RPBE ΔSCF on r²SCAN+rVV10 geometries run on O-covered Ir(111) (0.25 ML, fcc sites, 2×2), surface Ir atom (bonded to 9 Ir, and to S of the adsorbate; 1.1 Å below the adsorbate-free surface's top heavy atom) beside reacted SOCl2 (split into ClOS (on Ir and O) and Cl (on Ir)), adsorbate coverage of 0.98 per nm² (remark: other products may be lower) finished: binding energy of the Ir 4f7/2 photoemission line (zero at the Fermi level, calibrated using one measured line) = 60.65 eV, Ir 4f7/2 binding energy shift relative to the substrate peak = -0.16 eV